{"compound": "orthorhombic CuCNH2S2", "space_group": "P212121, No. 19", "method": "r²SCAN", "volume [Å³ per atom]": 13.4}
{"compound": "monoclinic Nb2Mo8Ga", "space_group": "C2/m, No. 12", "method": "r²SCAN", "volume [Å³ per atom]": 15.9}
{"compound": "orthorhombic CaLaY14", "space_group": "Amm2, No. 38", "method": "r²SCAN", "volume [Å³ per atom]": 34.3}
{"compound": "Rb3Ru2O8", "space_group": "R-3m", "method": "r²SCAN", "volume [Å³ per atom]": 18.5}
{"compound": "cubic Pb2Rh2O7", "space_group": "Fd-3m, No. 227", "method": "r²SCAN", "volume [Å³ per atom]": 11.9}
{"compound": "rhombohedral FrGeCl3", "space_group": "R3m, No. 160", "method": "r2SCAN+rVV10", "volume [Å³ per atom]": 31.5}
{"compound": "tetragonal ScZrBi", "space_group": "P4/nmm, No. 129", "method": "r²SCAN", "volume [Å³ per atom]": 24.4}
{"compound": "La2RuIrP2O2", "space_group": "P-4m2", "method": "r²SCAN", "volume [Å³ per atom]": 17.4}
{"compound": "monoclinic Ba2SnTe3", "space_group": "C2/c, No. 15", "method": "r2SCAN+rVV10", "volume [Å³ per atom]": 40.2}
{"compound": "monoclinic MgScTa2N4", "space_group": "P2/m, No. 10", "method": "r²SCAN", "volume [Å³ per atom]": 10.6}
{"compound": "orthorhombic MgRuGa", "space_group": "Amm2, No. 38", "method": "r²SCAN", "volume [Å³ per atom]": 14.8}
{"compound": "cubic Mn2FeSi", "space_group": "F-43m, No. 216", "method": "r²SCAN", "volume [Å³ per atom]": 11.3}
{"compound": "tetragonal VPt14Zn", "space_group": "P4/mmm, No. 123", "method": "r²SCAN", "volume [Å³ per atom]": 15.0}
{"compound": "hexagonal Ba2Ca12Ga7", "space_group": "P-6, No. 174", "method": "r²SCAN", "volume [Å³ per atom]": 32.1}
{"compound": "MgMnGeO4", "space_group": "Imma", "method": "r2SCAN+U", "volume [Å³ per atom]": 11.0}
{"compound": "C15H18N2O2", "space_group": "P-1", "method": "r2SCAN+rVV10", "volume [Å³ per atom]": 8.8}
{"compound": "cubic Ni4InSe8", "space_group": "F-43m, No. 216", "method": "r²SCAN", "volume [Å³ per atom]": 21.3}
{"compound": "cubic Cs2KGdCl6", "space_group": "Fm-3m, No. 225", "method": "r2SCAN+rVV10", "volume [Å³ per atom]": 34.5}
{"compound": "orthorhombic LaGd2Mg3CdIn2", "space_group": "Amm2, No. 38", "method": "r²SCAN", "volume [Å³ per atom]": 26.7}
{"compound": "orthorhombic YCuIn", "space_group": "Pmma, No. 51", "method": "r²SCAN", "volume [Å³ per atom]": 21.1}
{"compound": "Rb4Fe2S5", "space_group": "P-1", "method": "r2SCAN+rVV10", "volume [Å³ per atom]": 28.2}
{"compound": "tetragonal Ca7Mg", "space_group": "I4/mmm, No. 139", "method": "r²SCAN", "volume [Å³ per atom]": 39.9}
{"compound": "tetragonal Sr2CaBr6", "space_group": "P42/mnm, No. 136", "method": "r2SCAN+rVV10", "volume [Å³ per atom]": 36.6}
{"compound": "rhombohedral KBe2CrF8", "space_group": "R-3, No. 148", "method": "r2SCAN+U", "volume [Å³ per atom]": 12.6}